With rev-vdW-DF2, we obtain for the reaction Rh(hfac)(CO)2* → Rh(CF3C(O)CC(CF3)O)(CO)2* + H* on Rh(111) (hfac: hexafluoroacetylacetonate) (remark: this method puts whole depositions too far uphill) a reaction energy with each species adsorbed separately of 0.29 eV.
With DFT-r2SCAN, we obtain for silicon nitride (Si3N4) (No. 176) (beta-Si3N4 lattice, stretched by the same strain along two orthogonal axes in (0001), thickness free to change) a Si-N bond length (most elongated bond) under a biaxial strain of 0% of 1.734 Å, a Si-N bond length (most elongated bond) under a biaxial strain of 0.8% of 1.744 Å, a Si-N bond length (most elongated bond) under a biaxial strain of 2% of 1.760 Å, a Si-N bond length (most elongated bond) under a biaxial strain of 4% of 1.789 Å, a Si-N bond length (most elongated bond) under a biaxial strain of 6% of 1.823 Å and a Si-N bond length (most elongated bond) under a biaxial strain of 8% of 1.862 Å.
With r²SCAN+rVV10 with HSE06 band edges, we obtain for Cl on Se's site in gamma-InSe (R3m) (on the 3a site with 3 In neighbours at a mean 2.65 Å, in the growth that favours it most, with chemical potentials relative to the elements of -2.02 eV for Cl and -1.31 eV for Se) (remark: not checked against measurements) a ΔEf(q = +1) with the Fermi energy at the VBM of 0.00 eV, a ΔEf(q = -1) with the Fermi energy at the VBM of 2.30 eV and a formation energy ΔEf with the Fermi level at the center of the bandgap of 0.58 eV.
Calculations on Li/Zr co-doped rocksalt GaN with 2.08% Li and 4.17% Zr on the cation sites (unstressed, disorder represented by a single Ga45Zr2LiN48 quasirandom cell) with DFT (LDA) (remark: the same calculation in r2SCAN+rVV10 missed its lab check) yield an energy referenced to the wurtzite polymorph of 752.9 meV per formula unit.
Calculations on Au migration by the vacancy mechanism in TiAl3 (I4/mmm) (on Al's site, paired with a vacancy of Al) with PBEsol on r²SCAN geometries (remark: the same calculation in r2SCAN missed its lab check) yield an activation energy for diffusion with a frozen-in vacancy concentration of 0.98 eV.
Calculations on an unsupported slab model of β-Ga2O3(001) built from 6 cation layers of the C2/m crystal (2×1 slab supercell, top and bottom each binding 2 NH3 per 37 Å² cell, (hkl) in the 12.2 × 3.0 × 5.8 Å setting) with PBEsol on r²SCAN+rVV10 geometries (remark: not checked against measurements; sensitive to the arrangement of H) yield a magnitude of the vacuum-level offset between the two faces of 0.42 eV.
Calculations on the reaction Hf* + Cl* + CH4(g) → Hf(CH3)* + HCl(g) at a top Hf atom (originally bonded to 4 O and 3 Cl) on HfO2(-111) (monoclinic, chlorinated surface, 9.2 Cl/nm²) (1.31 nm² supercell) with ωB97M-V//r²SCAN+rVV10 (remark: not checked against measurements; includes the strain of a crowded layer; may include a rearrangement of the surface) yield an energy of reaction for ligand uptake of 2.00 eV.
Calculations on gaseous NbCl2 with ωB97M(2)//PBE0-D3(BJ) yield an energy of the BS doublet above the quartet of 59.5 kJ mol⁻¹.
With r²SCAN on HSE06 geometries, we obtain for P on Si's site in Si2N2O (Cmc21) (charge -2, spin 1/2, about C1 symmetry, nucleus: Si with 1 O at 1.62 Å and 3 N at 1.71 to 1.72 Å, 2.73 Å from the atom with the most spin) (remark: this charge is never the stable one; the isotropic part lacks core polarization) a ²⁹Si Fermi contact term of -23.9 MHz and an axial component b of the ²⁹Si hyperfine tensor (A∥ = a + 2b) of -1.78 MHz.
With r²SCAN ΔSCF, we obtain for an O atom (neighbours Ga at 1.90 Å (which has 5 O), Ga at 1.91 Å (3 O), Zn at 1.95 Å (4 O); 2.38 Å from the defect) at an O vacancy holding one H (charge -1; as H on metal; the missing O was bonded to 2 Ga and 1 Zn; nearest metals Ga at 1.4 Å, Zn at 1.5 Å, Ga at 2.1 Å, Zn at 3.1 Å and Ga at 3.3 Å) in amorphous gallium zinc oxide with an atomic Ga:Zn ratio of 2:1 (remark: not checked against measurements; a learned potential made the glass; metals trap two of the electrons, and in HSE06 such forms are almost never as stable as charge +1; without the cell's charged background, about 0.2 eV higher per unit of positive charge) a ΔEB(O 1s) with respect to the pristine-film O average of -0.84 eV.
Calculations on rutile-structured TiO2 with Ti-site co-substitution of 1 Mg and 2 Sb per 8-f.u. supercell (zero-stress geometry, most favorable configuration found, SG Imm2) with DD-PBE0 on r²SCAN+rVV10 geometries (remark: not checked against measurements) yield a computed band gap of 3.63 eV.
Calculations on a Cl atom (bonded to Al) of intact adsorbed AlCl on bare Cu(111) slab (surface coverage 1.14 nm⁻²) with r²SCAN+rVV10 yield an interatomic distance between bonded Cl and Al atoms of 2.08 Å and a vertical distance above the highest heavy atom of the adsorbate-free surface of 4.0 Å.